amorphous Ga-Zn oxide (Ga:Zn = 1:1), O atom (neighbours Zn at 1.94 Å (which has 3 O), Ga at 1.95 Å (5 O), Zn at 2.01 Å (4 O), Zn at 2.14 Å (3 O); 1.97 Å from the defect) at an O vacancy holding one H (charge 0; as H on metal; the missing O was bonded to 1 Ga and 3 Zn; nearest metals Zn at 1.7 Å, Zn at 2.0 Å, Ga at 2.2 Å, Zn at 2.3 Å and Ga at 3.3 Å) / HSE06 on r²SCAN geometries (remark: a learned potential made the glass; this form is never the stable one in HSE06) / s-like net spin within the atom's PAW radius 0.009 electrons / p-orbital spin population in the atom's PAW sphere 0.069 electrons
amorphous InGaZnO4 of low density (5.24 g/cm³), Zn atom (neighbours O at 1.88 and 2.19 Å; H at 1.68 Å; nearest metal Ga at 2.54 Å; 1.68 Å from the defect) at an O vacancy holding one H (charge 0; as H on metal; the missing O was bonded to 1 In and 2 Zn; nearest metals Zn at 1.9 Å, In at 2.4 Å, Zn at 2.9 Å, Ga at 3.1 Å and Ga at 3.4 Å) / LAK on r²SCAN geometries (remark: a learned potential made the glass; the structure isn't a minimum in HSE06; this form is never the stable one in HSE06) / s-like net spin within the atom's PAW radius 0.077 electrons / p-orbital spin population in the atom's PAW sphere 0.085 electrons / d contribution to the atomic spin moment inside the PAW sphere 0.003 electrons